1. CoH(PF3)3 on the mixed cobalt/silicon-terminated CoSi2 (110) surface: RPBE//rev-vdW-DF2 (remark: the same calculation in rev-vdW-DF2 missed its lab check) formation energy (against Co(s), HF(g), PH3(g) and H2(g)) -4.73 eV